product complex of the gas-phase silylation RhCp(CO)2 + SiH4 → Rh(SiH3)(CO)2 + CpH, singlet; ωB97M-V//ωB97X-D3(BJ) (remark: not checked against measurements); ΔH_298 with respect to the isolated reactants: 27.5 kJ mol⁻¹
product complex of the gas-phase abstraction Ni(tmeda)Cl2 + SiH3 → Ni(tmeda)Cl + SiH3Cl, doublet; tmeda: tetramethylethylenediamine; r2SCAN-D4//ωB97X-D3(BJ) (ωB97X-V for some structures) (remark: not checked against measurements); ΔH_298 with respect to the isolated reactants: -133.8 kJ mol⁻¹
reactant complex of the gas-phase reaction Hf(N(CH3)2)3Cp + Si(OH)(NH2)3 → Hf(OSi(NH2)3)(N(CH3)2)2Cp + HN(CH3)2, singlet; second reactant: a molecular model of a silanol on nitride; surface modeled: silicon nitride; ωB97M-V//ωB97X-D3(BJ) (remark: not checked against measurements); ΔH_298 with respect to the isolated reactants: -40.4 kJ mol⁻¹
reactant complex of the gas-phase reaction Ru(C2H5)Cp(CO)2 + Si(OH)(NH2)3 → Ru(OSi(NH2)3)(C2H5)(CO)2 + CpH, singlet; second reactant: a molecular model of a silanol on nitride; surface modeled: silicon nitride; PBE0-D3(BJ)//ωB97X-D3(BJ) (remark: not checked against measurements); ΔH_298 with respect to the isolated reactants: -26.1 kJ mol⁻¹
pre-reaction complex of the gas-phase insertion AlH(CH₃)₂ + SiCl₂ → AlH(SiCl₂CH₃)(CH₃), singlet; PBE0-D3(BJ)//ωB97X-D3(BJ) (remark: not checked against measurements); ΔH_298 with respect to the isolated reactants: -138.6 kJ mol⁻¹
the reactant complex of the gas-phase ligand exchange SiH3N(CH3)2 + Al(CH3)3 → SiH2(CH3)(N(CH3)2) + AlH(CH3)2, singlet; r2SCAN-D4//ωB97X-D3(BJ) (remark: not checked against measurements); ΔH_298 with respect to the isolated reactants: -93.1 kJ mol⁻¹
the reactant complex of the gas-phase oxidative addition RhCp + CH4 → RhH(CH3)Cp, triplet; ωB97M-V//ωB97X-D3(BJ) (remark: not checked against measurements); ΔH_298 with respect to the isolated reactants: -37.5 kJ mol⁻¹
reactant complex of the gas-phase oxidative addition Rh(acac) + SiH2Cl2 → Rh(SiH2Cl)(acac)Cl, triplet; acac: acetylacetonate; PW6B95-D3(BJ)//ωB97X-D3(BJ) (remark: not checked against measurements; a ground state's spin is unsure); ΔH_298 with respect to the isolated reactants: -120.3 kJ mol⁻¹
ligand-transfer intermediate in the gas-phase reaction Al(C₂H₅)₃ + AlH₃ → AlH(C₂H₅)₂ + AlH₂(C₂H₅), singlet, with both the old and the new bonds; PW6B95-D3(BJ)//ωB97X-D3(BJ) (remark: not checked against measurements); ΔH_298 with respect to the isolated reactants: -129.3 kJ mol⁻¹
intermediate complex in the gas-phase insertion reaction of SiH₂(CH₃)₂ with SiH₂ forming CH₃SiH(CH₃)SiH₃, singlet, with both the old and the new bonds; PBE0-D3(BJ)//ωB97X-D3(BJ) (remark: not checked against measurements); ΔH_298 with respect to the isolated reactants: -95.4 kJ mol⁻¹
reactant complex of the gas-phase reaction Al(CH3CH(CH3)O)(CH3)2 + cyclo[OSiH2OSiH2OSiH2OSiH2] → Al(OSiH2OSiH2OSiH2OSiH2CH3)(CH3CH(CH3)O)(CH3), singlet; second reactant: a molecular model of a siloxane ring of four Si; surface modeled: silica; r2SCAN-D4//ωB97X-D3(BJ) (remark: not checked against measurements); ΔH_298 with respect to the isolated reactants: -95.4 kJ mol⁻¹
reactant complex of the gas-phase ligand exchange Cu(iPr-amd) + BH3 → CuH + BH2N(C(CH3)(NCH(CH3)2))(CH(CH3)2), singlet; iPr-amd: N,N'-diisopropylacetamidinate; ωB97M-V//ωB97X-D3(BJ) (remark: not checked against measurements); ΔH_298 with respect to the isolated reactants: -114.6 kJ mol⁻¹
precomplex for the vapor-phase conversion of HfI₄ and SiH₃NHSiH₃ into Hf(N(SiH₃)₂)I3 and HI, singlet; second reactant: a molecular model of an imide bridge; surface modeled: silicon nitride; PW6B95-D3(BJ)//ωB97X-D3(BJ) (remark: not checked against measurements); ΔH_298 with respect to the isolated reactants: -68.9 kJ mol⁻¹
product-side complex on the gas-phase ligand-exchange pathway from SiHCl₃ + Al(C₂H₅)₃ to SiCl₃CH₂CH₃ + AlH(C₂H₅)₂, singlet; r2SCAN-D4//ωB97X-D3(BJ) (remark: not checked against measurements); ΔH_298 with respect to the isolated reactants: -55.8 kJ mol⁻¹
reactant complex of the gas-phase reaction Si(CH3)2(N(CH3)2)2 + cyclo[NHSiH2NHSiH2] → Si(CH3)2(N(CH3)2)(cyclo[NSiH2NHSiH2]) + HN(CH3)2, singlet; second reactant: a molecular model of a silazane ring of two Si; surface modeled: silicon nitride; r2SCAN-D4//ωB97X-D3(BJ) (remark: not checked against measurements; a structure keeps a stray imaginary mode); ΔH_298 with respect to the isolated reactants: -22.8 kJ mol⁻¹
the reactant complex of the gas-phase addition MoO2I2 + NH3 → Mo(NH2O)(OH)I2, singlet; r2SCAN-D4//ωB97X-D3(BJ) (remark: not checked against measurements); ΔH_298 with respect to the isolated reactants: -56.7 kJ mol⁻¹
ligand-transfer intermediate in the gas-phase reaction AlF₃ + BCl₃ → AlClF₂ + BCl₂F, singlet, with both the old and the new bonds; PBE0-D3(BJ)//ωB97X-D3(BJ) (remark: not checked against measurements); ΔH_298 with respect to the isolated reactants: -70.1 kJ mol⁻¹
product complex of the gas-phase reaction CoCp(CO)2 + Si(CH3)(OSiH3)3 → Co(CH3)(CO)2 + Si(OSiH3)3(cyclo[CHCHCHCHCH]), singlet; second reactant: a molecular model of a methyl; surface modeled: a low-k organosilicate; PBE0-D3(BJ)//ωB97X-D3(BJ) (remark: not checked against measurements); ΔH_298 with respect to the isolated reactants: 135.5 kJ mol⁻¹
product complex (PC) for Hf(CH₃O)₄ + HCl → Hf(CH₃O)₃Cl + CH₃OH (protolysis, gas phase), singlet; PBE0-D3(BJ)//ωB97X-D3(BJ) (remark: not checked against measurements); ΔH_298 with respect to the isolated reactants: -93.4 kJ mol⁻¹
reactant complex of the gas-phase protolysis Ir(C2H4)2Cp + HCl → Ir(C2H4)2Cl + CpH, singlet; PW6B95-D3(BJ)//ωB97X-D3(BJ) (remark: not checked against measurements); ΔH_298 with respect to the isolated reactants: -29.3 kJ mol⁻¹
reactant-complex minimum on the gas-phase potential energy surface for MoOCl₄ + cyclo[OSiH₂OSiH₂OSiH₂] → MoO(OSiH₂OSiH₂OSiH₂Cl)Cl₃, singlet; second reactant: a molecular model of a siloxane ring of three Si; surface modeled: silica; PW6B95-D3(BJ)//ωB97X-D3(BJ) (remark: not checked against measurements); ΔH_298 with respect to the isolated reactants: -44.1 kJ mol⁻¹
the reactant complex of the gas-phase reaction Ru(tmm)(CO)2 + SiH3NHSiH3 → RuH(N(SiH3)2)(tmm)(CO)2, singlet; second reactant: a molecular model of an imide bridge; surface modeled: silicon nitride; tmm: trimethylenemethane; ωB97M-V//ωB97X-D3(BJ) (remark: not checked against measurements); ΔH_298 with respect to the isolated reactants: -122.2 kJ mol⁻¹
an intermediate of the gas-phase ligand exchange NbCl5 + AlI3 → NbCl4I + AlClI2, singlet, with both the old and the new bonds; PBE0-D3(BJ)//ωB97X-D3(BJ) (remark: not checked against measurements); ΔH_298 with respect to the isolated reactants: -89.1 kJ mol⁻¹
product-side complex on the gas-phase ligand-exchange pathway from WO₂Cl₂ + AlI₃ to WO₂ClI + AlClI₂, singlet; PW6B95-D3(BJ)//ωB97X-D3(BJ) (remark: not checked against measurements); ΔH_298 with respect to the isolated reactants: -121.9 kJ mol⁻¹
product-side complex on the gas-phase ligand-exchange pathway from ZrF₄ + Al(CH₃)₂Cl to ZrClF₃ + Al(CH₃)₂F, singlet; PW6B95-D3(BJ)//ωB97X-D3(BJ) (remark: not checked against measurements); ΔH_298 with respect to the isolated reactants: -141.4 kJ mol⁻¹
the reactant complex of the gas-phase abstraction Ni(EtCp)2 + H → Ni(cyclo[C(CH2CH2)CHCHCHCH])(EtCp) + H2, doublet; ωB97M-V//ωB97X-D3(BJ) (remark: not checked against measurements); ΔH_298 with respect to the isolated reactants: -72.8 kJ mol⁻¹
reactant adduct in the vapor-phase protolysis step NbF₅ + H₂O₂ → Nb(OOH)F₄ + HF, singlet; PW6B95-D3(BJ)//ωB97X-D3(BJ) (remark: not checked against measurements); ΔH_298 with respect to the isolated reactants: -66.4 kJ mol⁻¹
product complex of the gas-phase ligand exchange Al(CH3CH(CH3)O)(CH3)2 + Zn(C2H5)2 → Al(C2H5)(CH3)2 + Zn(CH3CH(CH3)O)(C2H5), singlet; r2SCAN-D4//ωB97X-D3(BJ) (remark: not checked against measurements); ΔH_298 with respect to the isolated reactants: -92.6 kJ mol⁻¹
product complex for MoF₆ + SiH(NH₂)₃ → MoHF₅ + SiF(NH₂)₃ in the gas phase, singlet; second reactant: a molecular model of a hydride on nitride; surface modeled: silicon nitride; PBE0-D3(BJ)//ωB97X-D3(BJ) (remark: not checked against measurements); ΔH_298 with respect to the isolated reactants: -140.6 kJ mol⁻¹
reactant complex of the gas-phase reaction CH3C(O)OH + SiH(OSiH3)3 → H2 + Si(OSiH3)3(OC(O)(CH3)), singlet; second reactant: a molecular model of a hydride; surface modeled: silica; r2SCAN-D4//ωB97X-D3(BJ) (remark: not checked against measurements); ΔH_298 with respect to the isolated reactants: -33.2 kJ mol⁻¹
entrance-channel complex of the gas-phase MoO₂Br₂ + Si(OSiH₃)₃ → MoO₂Br + SiBr(OSiH₃)₃ reaction, doublet; second reactant: a molecular model of an E′ centre, which is a threefold Si with an unpaired electron; surface modeled: silica; r2SCAN-D4//ωB97X-D3(BJ) (remark: not checked against measurements); ΔH_298 with respect to the isolated reactants: -23.3 kJ mol⁻¹
ligand-transfer intermediate in the gas-phase reaction AlCl₃ + Al(C₂H₅)₃ → Al(C₂H₅)Cl₂ + Al(C₂H₅)₂Cl, singlet, with both the old and the new bonds; PW6B95-D3(BJ)//ωB97X-D3(BJ) (remark: not checked against measurements); ΔH_298 with respect to the isolated reactants: -133.7 kJ mol⁻¹